Computed values

Q: What does HSE06 hybrid DFT give for HfRhPdCu (Pmmm) (remark: doubtful: it includes the strain energy of another functional's geometry)?
A: The formation enthalpy is -0.82 eV/atom.

Q: What does MACE-MPA-0 (machine-learned potential) give for LaSc2NO2 (P-3m1)?
A: The modulus of rigidity (Hill average) is 103.9 GPa, the aggregate Young's modulus Y (VRH) is 258.7 GPa, the C11 is 304.4 GPa, the C12 is 90.71 GPa, the C13 is 101.3 GPa and the C33 is 330.0 GPa.

Task: estimate the HSE06 hybrid DFT result for SrS3 (P-42_1m).
Answer: hole effective mass (harmonic mean over directions) 1.333 mₑ

Task: estimate the DFT (PBEsol) result for LaPtGa (P6_3/mmc).
Answer: compression modulus 89 GPa

Task: estimate the rigid-ion Morse (force field) result for rock-salt CaO (Fm-3m) (-0.8% biaxial strain in the (111) plane).
Answer: strain energy E_s 1.005 meV atom⁻¹ and average in-plane stress (tensile positive) -1.493 GPa

Task: estimate the r2SCAN meta-GGA result for YB (P21/m).
Answer: DOS within ~0.4 eV of E_F 0.612 states/eV per atom

Q: What does EAM (force field) give for MoW3 (Immm) (-1% biaxial strain in the (010) plane)?
A: The V/N is 15.7 Å^3/atom.

Q: What does PET-OMAD-S (machine-learned potential) give for Ag2Pt5Cu (I4/mmm)?
A: The modulus of rigidity (Hill average) is 65.64 GPa, the aggregate Young's modulus Y (VRH) is 178.2 GPa, the C11 is 335.4 GPa, the C12 is 121.5 GPa, the C13 is 177.1 GPa and the C33 is 252.7 GPa.

Q: What does r2SCAN meta-GGA give for BaAu5 (F-43m)?
A: The ρ is 14.41 g cm⁻³, the ⟨d_NN⟩ is 2.987 Å, the length of lattice vector a is 8.027 Å and the avg. NN distance at the Ba site (16 neighbors) is 3.367 Å.

Q: What does PET-OMat-S (machine-learned potential) give for Cu2Sn (Fm-3m)?
A: The formation enthalpy is 0.23 eV/atom.

Task: estimate the AM05 result for CsBeSb (P-6m2).
Answer: hole effective mass (harmonic mean over directions) 0.302 mₑ, modulus of rigidity (Hill average) 21.05 GPa, aggregate Young's modulus Y (VRH) 51.01 GPa, C11 78.38 GPa and C12 21.10 GPa

Q: What does DFT (PBEsol) give for AgLa2Y (I-4m2) (on the lattice of MgLa2Y)?
A: The lowest Γ-point phonon frequency excluding acoustic modes (imaginary reported as negative) is -26.97 1/cm.

Task: estimate the optB86b-vdW result for ThCr2Si2-type BaRh2As2.
Answer: V/N 21.1 Å^3/atom

Q: What does optB88-vdW give for PbSi6C2Ge5 (R3m) (remark: doubtful: it includes the strain energy of another functional's geometry)?
A: The formation enthalpy is 0.33 eV/atom.

Q: What does optB86b-vdW give for TaNi2Al (Immm)?
A: The DOS within ~0.4 eV of E_F is 0.614 states/eV per atom.

Q: What does PET-OMAD-S (machine-learned potential) give for K2Mg2SbP (P4mm) (1 + 1 superlattice)?
A: The V/N is 27.8 Å^3/atom.

Q: What does DFT (PBEsol) give for SnTiSiGeO7 (P1)?
A: The computed band-gap energy is 1.57 eV.

Task: estimate the r2SCAN meta-GGA result for Sr4SnPbO8 (C2/m) (on the lattice of Sr4TiSnO8).
Answer: lowest Γ-point phonon frequency excluding acoustic modes (imaginary reported as negative) -92.83 1/cm, mean high-frequency relative permittivity 3.844 and polarization-averaged long-wavelength refractive index 1.961

Q: What does WC give for NbAg4 (I4/m)?
A: The DOS within ~0.2 eV of E_F is 1.006 states/eV per atom.

Q: What does DFT-LDA give for GaScIn2N4 (Cm) (remark: doubtful: it includes the strain energy of another functional's geometry)?
A: The formation enthalpy is -0.60 eV/atom.

Q: What does PET-MAD-S 1.6 (machine-learned potential) give for Sr2CaSnTe2Se2 (P2/m)?
A: The formation enthalpy is -1.66 eV/atom.

Q: What does vdW-DF2 give for AgCuAlIn3 (I212121)?
A: The computed band-gap energy is 0.00 eV.

Q: What does r2SCAN-L give for epsilon-Cu3Sn (Pmmn)?
A: The computed band-gap energy is 0.00 eV.
In the lab, Cu3Sn (phase not stated) shows a band gap of 0 eV (a metal, no gap).

Q: What does DD-r2SCANH give for Ba2SrCaS4 (P2/m)?
A: The computed band-gap energy is 3.89 eV.

Task: estimate the HSE06 hybrid DFT result for VGe (P2_13).
Answer: lowest Γ-point phonon frequency excluding acoustic modes (imaginary reported as negative) 120.8 1/cm

Task: estimate the HSE12s result for Ba2CaScSb2 (P-4m2).
Answer: max. Γ phonon freq. (computed cell) 220.6 1/cm

Task: estimate the DFT (PBEsol) result for GeTiO3 (R-3).
Answer: compression modulus 39 GPa

Task: estimate the MACE-MPA-0 (machine-learned potential) result for BaGaAlSe4 (P4/nbm) (+1.5% biaxial strain in the (001) plane).
Answer: lowest Γ-point phonon frequency excluding acoustic modes (imaginary reported as negative) 35.01 1/cm

Q: What does DFT-LDA give for LuHBr2 (P63/mmc)?
A: The electron effective mass m* is 0.74 mₑ.

Q: What does PET-OMAD-S (machine-learned potential) give for hexagonal La2O3 (remark: doubtful: it relaxed to a cell whose proportions differ from the given one's by over 8%)?
A: The modulus of rigidity (Hill average) is 93.89 GPa, the aggregate Young's modulus Y (VRH) is 232.6 GPa, the C11 is 346.2 GPa, the C12 is 68.50 GPa, the C13 is 92.03 GPa and the C33 is 183.6 GPa.

Task: estimate the r2SCAN+D3(BJ) result for SnPtS2Te2 (P2/m) (-3.6% uniaxial strain along [100]).
Answer: length of lattice vector a 5.929 Å, b-axis length 3.877 Å, c-axis lattice parameter 6.595 Å, ρ 6.971 g cm⁻³, ⟨d_NN⟩ 2.535 Å and min. Te–1NN distance 2.687 Å

Q: What does r2SCAN+D3(BJ)-ATM give for Cs5CuO2Te (P4/mmm) (at 1.5 GPa) (remark: doubtful)?
A: The mean high-frequency relative permittivity is 3.642 and the polarization-averaged long-wavelength refractive index is 1.909.